Calculated properties

## hexagonal Ti3Ni2Ga3 (space group #189), at the lattice parameters of Ti3Ru2Ga3
r2SCAN results
DOS within ~0.2 eV of E_F: 0.846 states/eV per atom

## trigonal TiCo2Si6 (space group #164), biaxial ε_∥ = -1%, (11-20) plane
revTPSS results
DOS within ~0.2 eV of E_F: 0.354 states/eV per atom

## AgRh2CoAl4 (space group R-3m)
LDA results
DOS within ~0.2 eV of E_F: 0.518 states/eV per atom

## tetragonal Sr2RhPt3Si4 (space group #115)
HSE06 results
DOS within ~0.2 eV of E_F: 0.330 states/eV per atom
G_VRH: 64.90 GPa
E_VRH: 166.8 GPa
C11: 205.0 GPa
C12: 79.75 GPa
C13: 101.0 GPa

## tetragonal ordered Cd0.2Zn0.8Se (space group #139), at the lattice parameters of PbZn4Se5
PBEsol results
DOS within ~0.2 eV of E_F: 0.386 states/eV per atom

## tetragonal Hf5Fe4Ga (space group #123)
HISS results
DOS within ~0.2 eV of E_F: 0.260 states/eV per atom
largest on-site spin moment: 1.689 μB

## trigonal LiHf2Cl6 (space group #162)
v2-sregTM results
DOS within ~0.2 eV of E_F: 0.808 states/eV per atom

## tetragonal Ba2TiNbO6 (space group #123)
LDA results
DOS within ~0.2 eV of E_F: 0.200 states/eV per atom

## cubic Ru2NiAl (space group #225), biaxial ε_∥ = +0.5%, (001) plane
revTPSS results
DOS within ~0.2 eV of E_F: 1.134 states/eV per atom
mean carrier speed at the Fermi energy: 2.714 10⁵ m/s

## cubic Nb6MnMg (space group #200), uniaxial strain ∥ [111]: -2.4%, transverse dimensions constant
PBEsol results
DOS within ~0.2 eV of E_F: 0.711 states/eV per atom
strain energy: 6.914 meV per atom
axial stress under uniaxial loading (tensile positive): -5.695 GPa

## Nb3VN5 (space group Cm)
PBEsol results
DOS within ~0.2 eV of E_F: 0.328 states/eV per atom

## AuTl (space group Pnma)
LDA results
DOS within ~0.2 eV of E_F: 0.326 states/eV per atom

## monoclinic VSSe (space group #8)
BEEF-vdW results
DOS within ~0.2 eV of E_F: 0.402 states/eV per atom
spin polarization near the Fermi level: -59.94 %
largest on-site spin moment: 0.879 μB

## Zr2Co2Ni (space group Immm)
rSCAN results
DOS within ~0.2 eV of E_F: 1.115 states/eV per atom

## WMo5 (space group P-3m1)
AM05 results
DOS within ~0.2 eV of E_F: 0.627 states/eV per atom

## hexagonal Ba2PtCuSb2 (space group #187), biaxial ε_∥ = -1.5%, (0001) plane
TASK results
DOS within ~0.2 eV of E_F: 0.319 states/eV per atom

## trigonal Nb2WS4Te2 (space group #156)
rev-vdW-DF2 results
DOS within ~0.2 eV of E_F: 0.829 states/eV per atom

## monoclinic Mn3AlTe6 (space group #6), external pressure of 1.5 GPa
PBEsol results
remark: doubtful: the average over energy may be far from the value at the Fermi level itself, and can even change the other way
DOS within ~0.2 eV of E_F: 0.512 states/eV per atom

## half-Heusler MgCuSb
r2SCAN results
DOS within ~0.2 eV of E_F: 0.105 states/eV per atom

## tetragonal Fe6Sc2N (space group #123)
r2SCAN results
DOS within ~0.2 eV of E_F: 0.478 states/eV per atom
spin polarization near the Fermi level: -60.80 %
largest on-site spin moment: 2.539 μB

## Sr3BiO6 (space group R-3)
OFR2 results
DOS within ~0.2 eV of E_F: 1.208 states/eV per atom

## SeTe (space group C2/m), -1% biaxial strain in the (001) plane
r2SCAN+D3(BJ) results
DOS within ~0.2 eV of E_F: 0.260 states/eV per atom
mean carrier speed at the Fermi energy: 8.114 10⁵ m/s
strain energy: 1.138 meV per atom
avg. in-plane stress (+ = tension): -0.638 GPa

## tetragonal Au3PO4 (space group #121)
PBEsol results
DOS within ~0.2 eV of E_F: 0.320 states/eV per atom

## rhombohedral Mn2NiMoO6 (space group #146)
PBEsol+SOC results
remark: doubtful
DOS within ~0.2 eV of E_F: 0.543 states/eV per atom
largest on-site spin moment: 3.569 μB
largest orbital moment magnitude on any atom: 0.105 μB